{"compound": "baddeleyite-type HfO2", "system": "silicon-lithium pair (Si_Hf–Li_i), charge -1, atom: O with 1 Si at 1.71 Å and 2 Hf at 2.06 to 2.12 Å, 1.7 Å from the defect", "method": "r2SCAN meta-GGA", "ground-state partial charge on oxygen from Bader analysis [e]": -1.47, "change in O Bader charge relative to the perfect crystal [e]": -0.18}
{"compound": "monoclinic ZrO2", "system": "silicon-strontium pair (SiZr–SrZr), in the q = -2 charge state", "method": "r2SCAN meta-GGA", "Bader partial charge q on one oxygen atom lying 0.5 Å from the defect center [e]": -1.51, "Bader partial charge q on one zirconium atom lying 2.5 Å from the defect center [e]": 2.62, "Bader partial charge q on one oxygen atom lying 2.7 Å from the defect center [e]": -1.51, "Bader charge on a single O atom at 2.8 Å from the defect centre, the lower of 2 distinct values there [e]": -1.35, "O QTAIM charge (single atom, 2.8 Å from the defect centre, higher-valued of 2 site types there) [e]": -1.29, "Bader charge on a single O atom at 2.9 Å from the defect centre, the lower of 2 distinct values there [e]": -1.48}